When Cu1 Ga4 Pd3 Y2 (P4̄m2) is calculated with DFT (r2SCAN), the mean Y Bader volume is 16.2 Å^3, the mean Pd Bader volume is 22.3 Å^3, the mean Cu Bader volume is 16.0 Å^3 and the mean Ga Bader volume is 16.3 Å^3.